Computed values

Calculations on the band of the O-H stretch of hydrogen-bonded OH bonded to Si (the 3rd highest in wavenumber of 3 such; one mode per cell) at the reacting site before the step O-H* + SiMe3Cl → O-SiMe3* + HCl on amorphous SiO2 with 4.1 OH per nm² (1.5 nm² cell) with r2SCAN+rVV10 (remark: such values missed their lab check in r2SCAN+rVV10; one small patch, and a learned potential made the glass) yield a harmonic frequency of 3512 1/cm and a harmonic wavenumber after deuteration (H → D) of 2563 1/cm. Calculations on the band of the bend of OH bonded to Mo (mixed with the Mo-O stretch of O bonded to Al and Mo; one mode per cell) at the reacting site after the step O-MoF5* + H2O → O-MoF4(OH)* + HF (earlier: MoF6 binds at O-H and loses F as HF) on surface-hydroxylated α-Al$_{2}$O$_{3}$(0001) with bridge-bonded OH at an areal density of 15.3 nm⁻² (cell area 1.4 nm²) with DFT (PBEsol) (remark: such values missed their lab check in r2SCAN+rVV10; the product may have lower forms) yield a harmonic frequency of 777 1/cm. Calculations on interstitial C in diamond-cubic Ge in Fd-3m (at the measured lattice, charge 0, Cs symmetry, local vibrational mode: the highest of 3, mainly a stretch of Ge-C) with RPBE (remark: the ground state's spin is unsure) yield a harmonic vibrational frequency (64-site supercell, single k-point) of 714 1/cm. With rev-vdW-DF2, we obtain for the band of the symmetric C-H stretch of CH3 bonded to Si (one mode per cell) at the reacting site after the step SiH3CH3(g) → SiH2CH3* + H* (at the two atoms of one dimer (bare Ge and bare Ge)) on Si(001)-(2×1):H surface (termination intact outside the sites involved) (cell area 2.4 nm²) (remark: the product may have lower forms) a harmonic frequency of 2935 1/cm. With rev-vdW-DF2, we obtain for the band of the antisymmetric deformation of CH3 bonded to Si (6 modes per cell) at the reacting site after the step N-H* + SiMe3(NMe2) → N-SiMe3* + HNMe2 on AlN(10-10) passivated with one NH$_{2}$ group on every outermost Al and one H atom on every outermost N (cell area 0.9 nm²) (remark: the product may have lower forms) a mean harmonic wavenumber weighted by IR intensity of 1406 1/cm. Calculations on a vacancy of O next to interstitial H in bixbyite In2O3 in Ia-3 (charge +1, C1 symmetry, local vibrational mode: the 3rd highest of 3) with PBEsol at r2SCAN's lattice (remark: the H fills the vacancy; may lie within the host's longitudinal optical band) yield a harmonic vibrational frequency of 627 1/cm. With PBEsol at r2SCAN's lattice, we obtain for a C interstitial complexed with a substitutional Al impurity at the Si site in 4H-SiC (4H polytype, charge 0, Cs symmetry, local vibrational mode: the highest of 2, mainly a stretch of C-C) a harmonic vibrational frequency of 1739 1/cm. Calculations on the band of the torsion of OH2 bonded to Ga (the 2nd highest in wavenumber of 3 such; one mode per cell) on GaN(0001) with 0.75 ML OH and 0.25 ML H$_{2}$O on the top-layer Ga atoms (cell area 1.0 nm²) with DFT (PBEsol) (remark: the slab has an unscreened polarization field) yield a harmonic frequency of 835 1/cm. Calculations on a substitutional N impurity at the O site complexed with a substitutional In impurity at the Hf site in monoclinic HfO$_{2}$ in P2$_{1}$/c, #14 (charge +4, at a 3-fold site of O, C1 symmetry, local vibrational mode: the highest of 3, mainly a stretch of O-N) with RPBE at r2SCAN's lattice (remark: its lab check passed, but had no case like this; the structure may be metastable in r2SCAN) yield a harmonic vibrational frequency of 1287 1/cm. Calculations on the band of the rock of NH2 bonded to Si (2 modes per cell) at the reacting site before the step N-H* + SiMe3Cl → N-SiMe2Cl* + CH4 on β-Si$_{3}$N$_{4}$(0001) covered with NH$_{2}$ (6.0 nm⁻²) and NH (6.0 nm⁻²) (cell area 1.5 nm²) with rev-vdW-DF2 (remark: such values missed their lab check in r2SCAN+rVV10; less sure, as it couples to atoms that were held) yield a mean harmonic wavenumber weighted by IR intensity of 860 1/cm. With ωB97X-D3(BJ), we obtain for gaseous SnHI⁻ (doublet, anion of: hydridoiodotin) an ω$_{harm}$ (mode 1 of 3, numbered by increasing wavenumber) of 160 1/cm, an ω$_{harm}$ (mode 2 of 3, numbered by increasing wavenumber) of 520 1/cm and an ω$_{harm}$ (mode 3 of 3, numbered by increasing wavenumber) of 1631 1/cm. Calculations on an O interstitial in indium gallium zinc oxide (InGaZnO$_{4}$) in P2/m, #10 (Ga and Zn ordered in rows, charge +1, C1 but nearly Cs symmetry, local vibrational mode: the only one, mainly a stretch of O-O) with r2SCAN meta-GGA (remark: its lab check passed, but had no case like this; a nearby empty level may soften the modes too much) yield a harmonic vibrational frequency of 1070 1/cm, a harmonic vibrational frequency with ¹⁸O substituted for ¹⁶O at the defect O atom of 1040 1/cm and a harmonic wavenumber ν̃ with oxygen-18 substituted for one oxygen-16 atom at a distance of 1.34 Å from the defect's oxygen of 1041 1/cm. With RPBE at r2SCAN's lattice, we obtain for a Ga vacancy defect complexed with a substitutional N impurity at the O site in beta-Ga$_{2}$O$_{3}$ in C2/m, #12 (charge +4, at a 4-fold site of Ga and a 4-fold site of O, C1 but nearly Cs symmetry, local vibrational mode: the 2nd highest of 3) (remark: its lab check passed, but had no case like this) a harmonic vibrational frequency of 1290 1/cm. With ωB97X-D3(BJ), we obtain for gaseous MoHF⁻ (sextet, anion of: fluorohydridomolybdenum) an ω$_{harm}$ (mode 1 of 4, numbered by increasing wavenumber) of 239 1/cm, an ω$_{harm}$ (mode 2 of 4, numbered by increasing wavenumber) of 239 1/cm, an ω$_{harm}$ (mode 3 of 4, numbered by increasing wavenumber) of 438 1/cm and an ω$_{harm}$ (mode 4 of 4, numbered by increasing wavenumber) of 1439 1/cm. Calculations on the band of the antisymmetric deformation of CH3 bonded to O (2 modes per cell) at the reacting site before the step OMe* + H* → MeOH (earlier: MeOH dissociates at a bond to H) on clean Ru(0001) (cell area 1.0 nm²) with rev-vdW-DF2 (remark: such values missed their lab check in r2SCAN+rVV10) yield a mean harmonic wavenumber weighted by IR intensity of 1419 1/cm. With r2SCAN+rVV10, we obtain for the band of the symmetric Ti-O stretch of O bonded to three Ti (the highest in wavenumber of 3 such; one mode per cell) on TiN(111), with a full layer of O in the places of the next N (cell area 0.9 nm²) (remark: such values missed their lab check in r2SCAN+rVV10; an idealized termination) a harmonic frequency of 615 1/cm. Calculations on interstitial H next to interstitial O in HfZrO4 in Pc (polar orthorhombic phase, Hf and Zr in alternate (001) planes, charge +1, at a 3-fold site of O, C1 symmetry, local vibrational mode: the 2nd highest of 4, mainly a stretch of O-O) with HSE06 at r2SCAN's lattice (remark: its lab check passed, but had no case like this) yield a harmonic vibrational frequency of 1066 1/cm. With RPBE at r2SCAN's lattice, we obtain for H in an interstitial position complexed with a substitutional Y impurity at the Sn site in tetragonal SnO (charge 0, C4v symmetry, local vibrational mode: the 2nd highest of 2, a bend or wag of H across its bond to Y, 2-fold degenerate) a harmonic vibrational frequency of 587 1/cm. With r2SCAN meta-GGA, we obtain for H in an interstitial position complexed with a substitutional O impurity at the As site in zinc blende AlAs in F-43m, #216 (charge 0, Cs symmetry, local vibrational mode: the 2nd highest of 10 found about its light atoms, a bend or wag of H across its bonds to Al and Al) (remark: further local modes may be missing) a harmonic vibrational frequency of 751 1/cm, a harmonic vibrational frequency (64-site supercell, single k-point) of 767 1/cm, a harmonic wavenumber with deuterium substituted for the hydrogen atom of the defect of 556 1/cm and a harmonic vibrational frequency with ¹⁸O substituted for ¹⁶O at the defect O atom of 749 1/cm. With DFT (PBEsol), we obtain for a S vacancy defect complexed with a substitutional N impurity at the S site in 2H-MoS$_{2}$ in P6$_{3}$/mmc, #194 (2H polytype, at the measured lattice, charge +1, C3v symmetry, local vibrational mode: the 2nd highest of 2) (remark: the structure may be metastable in r2SCAN; may lie within the host's longitudinal optical band) a harmonic vibrational frequency of 493 1/cm.